{"compound": "O₂ group replacing one S atom in a suspended 1T-ZrS₂ monolayer", "method": "HSE06", "remark": "the defect holds the carrier little better than the perfect sheet does; the same atoms are lower as another defect; such values missed their lab check", "transition level above valence band (+2/0) [eV]": 0.11, "transition level below conduction band (+2/0) [eV]": 1.94, "transition level relative to the vacuum level (+2/0) [eV]": -7.00}
{"compound": "monoclinic HfO₂", "system": "Rh_Hf defect, net magnetization 1 μB (q = -2), 0 μB (q = -3), metastable geometry for q = -2", "method": "HSE06", "transition level above valence band (-2/-3) [eV]": 4.18, "transition level below conduction band (-2/-3) [eV]": 1.54}
{"compound": "bromellite (BeO)", "system": "Ge_Be defect", "method": "G0W0@r2SCAN + r2SCAN relaxation energies", "remark": "not converged with the cell's size; an unsure finite-size correction; a charge may not be stable; the host's gap may be too narrow; not checked against measurements", "transition level above valence band (-3/-4) [eV]": 9.35}
{"compound": "ferroelectric orthorhombic ZrO₂", "system": "W_Zr defect", "method": "r2SCAN with HSE06 band edges", "remark": "spin-orbit coupling matters here, and is left out; less sure for a partly filled d or f shell; the host's gap may be too narrow", "transition level above valence band (-1/-3) [eV]": 4.78, "transition level below conduction band (-1/-3) [eV]": 0.72}
{"compound": "palladium ad-atom on a free-standing single sheet of hexagonal BN", "method": "rev-vdW-DF2", "remark": "the electrons may not be bound; such values missed their lab check", "transition level above valence band (0/-1) [eV]": 4.04, "transition level relative to the vacuum level (0/-1) [eV]": -1.93}
{"compound": "α-GeTe", "space_group": "R3m, no. 160", "system": "Sb_Te defect", "method": "r2SCAN+rVV10 with HSE06 band edges + a hydrogenic model with r2SCAN's band mass", "remark": "spin-orbit coupling matters here, and is left out; this method missed its lab check", "transition level above valence band (0/-1) [eV]": 0.00, "transition level below conduction band (0/-1) [eV]": 0.72}
{"compound": "4H-SiC", "space_group": "P63mc", "system": "Si on C's site, on the quasi-cubic site of C, net spin 1 μB at charge +1 and 0 μB at charge 0", "method": "HISS", "remark": "this method missed its lab check", "transition level above valence band (+1/0) [eV]": 0.45, "transition level below conduction band (+1/0) [eV]": 3.23}
{"compound": "an extra Cu atom in amorphous SiOₓ with x = 1.75", "system": "mean over cells' lowest sites", "method": "DD-PBE0 on r2SCAN geometries", "remark": "not checked against measurements; the glass is a bond-switching model", "transition level above valence band (+1/0) [eV]": 5.04, "transition level above valence band (0/-1) [eV]": 5.23}